Computed values

| compound | system | theory | remark | shortest Al-O bond distance [angstrom] | longest Al–O bond length [angstrom] | length of the Al–Al bond to the adsorbate [angstrom] |
|---|---|---|---|---|---|---|
| hydroxyl-terminated α-Al2O3(0001) at a bridging OH coverage of 15.3 nm⁻² | surface Al atom (bonded to 6 O, and to Al of the adsorbate; 3.1 Å below the adsorbate-free surface's top heavy atom) beside the adsorbed product of the step O-H* + (O)2AlEt* → (O)3Al* + C2H6 (earlier: AlEt3 monomer binds at O-H and loses Et as C2H6, then the grafted group loses Et as C2H6 to another O-H), adsorbed at a surface density of 0.73 × 10¹⁴ per cm² | r²SCAN+rVV10 | the product may have lower forms | 1.87 | 1.92 | 2.68 |